Computed values

| formula | method | remark | thermochemical threshold at 0 K [eV] |
|---|---|---|---|
| the gas-phase ion-pair formation e⁻ + Co(CO)2(NO)(OH2) → Co(CO)(NO)(OH2)⁻ (as loosely held pieces) + CO⁺ + e⁻ | r²SCAN-D4//ωB97X-D3(BJ) | not checked against measurements | 14.42 |
| gas-phase dissociative electron attachment e⁻ + SnCl(NMe2) → SnCl⁻ + NMe2 | r²SCAN-D4//ωB97X-D3(BJ) | not checked against measurements | 1.18 |
| dipolar dissociation (DD) channel e⁻ + SiHFBrI → H⁻ + [SiFBrI]⁺ + e⁻ (gas phase) | r²SCAN-D4//ωB97X-D3(BJ) | not checked against measurements | 10.75 |
| the gas-phase ion-pair formation e⁻ + VEtCl3 → VEtCl2⁺ + Cl⁻ + e⁻ | PBE0-D3(BJ)//ωB97X-D3(BJ) | not checked against measurements | 7.96 |